According to DFT-PBEsol, CoAu4Ni2Cu (P4mm) has an average nearest-neighbour interatomic distance of 2.653 Å and a ⟨d_NN⟩ (Au site, 12-fold coordination) of 2.700 Å. According to DFT-PBEsol, hexagonal Co4CuPd (P-6, No. 174) (+1.6% [11-20] uniaxial strain, lateral dimensions fixed) has an average nearest-neighbour interatomic distance of 2.495 Å, a shortest Co–neighbor distance in the first coordination shell of 2.476 Å and a maximum distance from Co to its first-shell neighbors of 2.664 Å. According to DFT-r2SCAN, orthorhombic IrRhV2 (Cmmm, No. 65) (+3.6% shear, axes [100] and [001]) has an average nearest-neighbour interatomic distance of 2.467 Å, a shortest Ir–neighbor distance in the first coordination shell of 2.598 Å and a maximum distance from Ir to its first-shell neighbors of 2.915 Å. At the DFT-r2SCAN level, CoNi2Si2 (I4/mmm) (on the lattice of WNi2Si2) shows an average nearest-neighbour interatomic distance of 2.337 Å and a ⟨d_NN⟩ (Co site, 8-fold coordination) of 2.689 Å. At the DFT-HSE06 level, tetragonal C2Mg (P42/mnm, No. 136) (+1.6% biaxial strain in (001), no Poisson relaxation) shows an average nearest-neighbour interatomic distance of 1.564 Å, a shortest Mg–neighbor distance in the first coordination shell of 2.196 Å and a maximum distance from Mg to its first-shell neighbors of 2.196 Å. According to DFT-HSE06, tetragonal In3Ru (P42/mnm, No. 136) (+3% biaxial strain in (110), no Poisson relaxation) has an average nearest-neighbour interatomic distance of 2.713 Å, a shortest Ru–neighbor distance in the first coordination shell of 2.655 Å and a maximum distance from Ru to its first-shell neighbors of 3.197 Å. At the DFT-r2SCAN level, trigonal Hg3SSe2 (P3m1, No. 156) (fixed Cd3SSe2 cell) shows an average nearest-neighbour interatomic distance of 2.610 Å and a ⟨d_NN⟩ (Hg site, 4-fold coordination) of 2.623 Å. At the DFT-PBEsol level, tetragonal LuPb (I41/amd, No. 141) (fixed UPb cell) shows an average nearest-neighbour interatomic distance of 3.184 Å and a ⟨d_NN⟩ (Lu site, 12-fold coordination) of 3.311 Å. At the DFT-HSE06 level, tetragonal CaO3Ti (I4/mcm, No. 140) (+2.25% shear, axes [100] and [001]) shows an average nearest-neighbour interatomic distance of 2.039 Å, a shortest Ca–neighbor distance in the first coordination shell of 2.436 Å and a maximum distance from Ca to its first-shell neighbors of 2.708 Å. According to r2SCAN+rVV10, orthorhombic Pb2SeTe (Pmn21, No. 31) (fixed Sn2SeTe cell) has an average nearest-neighbour interatomic distance of 2.938 Å and a ⟨d_NN⟩ (Pb site, 3-fold coordination) of 2.980 Å. According to rVV10, InSbSe4 (C2/m) (on the lattice of RhSbSe4) has an average nearest-neighbour interatomic distance of 2.756 Å and a ⟨d_NN⟩ (In site, 6-fold coordination) of 2.763 Å. At the DFT-HSE06 level, trigonal Be4Se5TeZn2 (P3m1, No. 156) (+1% biaxial strain in (0001), no Poisson relaxation) shows an average nearest-neighbour interatomic distance of 2.295 Å, a shortest Te–neighbor distance in the first coordination shell of 2.398 Å and a maximum distance from Te to its first-shell neighbors of 2.640 Å. According to DFT-r2SCAN, orthorhombic Ni3PSr4 (Pmm2, No. 25) (fixed Sr4Pt3P cell) has an average nearest-neighbour interatomic distance of 2.652 Å and an average distance from the Ni site to its first coordination shell of 2.817 Å. According to DFT-PBEsol, MnZn3Te4 (R3m) (spins up-up-down) has an average nearest-neighbour interatomic distance of 2.639 Å. At the DFT-r2SCAN level, tetragonal GaPtSc2 (P4/mmm, No. 123) (fixed Sc2CoGa cell) shows an average nearest-neighbour interatomic distance of 2.810 Å and a ⟨d_NN⟩ (Pt site, 8-fold coordination) of 2.796 Å. At the DFT-r2SCAN level, AgCuHgGeS4 (Ama2) (on the lattice of AgCuHgGeSe4) shows an average nearest-neighbour interatomic distance of 2.351 Å and a ⟨d_NN⟩ (S site, 4-fold coordination) of 2.565 Å. According to HSE06+D3, monoclinic S5TeTiW2 (Cm, No. 8) (+1% biaxial strain in (001), no Poisson relaxation) has an average nearest-neighbour interatomic distance of 2.420 Å, a shortest Te–neighbor distance in the first coordination shell of 2.720 Å and a maximum distance from Te to its first-shell neighbors of 2.794 Å. According to DFT-r2SCAN, monoclinic AlCu4InS6 (Cm, No. 8) (+2% [001] uniaxial strain, lateral dimensions fixed) has an average nearest-neighbour interatomic distance of 2.291 Å, a shortest Cu–neighbor distance in the first coordination shell of 2.261 Å and a maximum distance from Cu to its first-shell neighbors of 2.369 Å. At the DFT-PBEsol level, BaTaCoO6 (P312) (spins up-up-down) shows an average nearest-neighbour interatomic distance of 1.955 Å. According to DFT-r2SCAN, ScGe2 (Cmcm) (+1.12% shear strain between [100] and [001]) has an average nearest-neighbour interatomic distance of 2.669 Å, a shortest Sc–neighbor distance in the first coordination shell of 2.783 Å and a maximum distance from Sc to its first-shell neighbors of 3.073 Å. At the DFT-r2SCAN level, triclinic Au8InPd2Sn (P-1, No. 2) (-2.25% biaxial strain in (001), no Poisson relaxation) shows an average nearest-neighbour interatomic distance of 2.779 Å, a shortest Sn–neighbor distance in the first coordination shell of 2.773 Å and a maximum distance from Sn to its first-shell neighbors of 3.007 Å. According to DFT-r2SCAN, monoclinic Ag6AsPS8 (Pm, No. 6) (fixed Ag6AsPSe8 cell) has an average nearest-neighbour interatomic distance of 2.322 Å. At the DFT-HSE06 level, monoclinic LiNb13O33 (C2/m, No. 12) (+0.75% shear, axes [100] and [010]) (remark: doubtful: the cells may differ in a second way, such as a distortion that only some of them made, so their differences needn't come from the stated change) shows an average nearest-neighbour interatomic distance of 1.861 Å. According to DFT-HSE06, cubic double perovskite AlNbO6Sr2 (+2.25% biaxial strain in (111), no Poisson relaxation) has an average nearest-neighbour interatomic distance of 2.117 Å, a shortest O–neighbor distance in the first coordination shell of 1.952 Å and a maximum distance from O to its first-shell neighbors of 1.992 Å.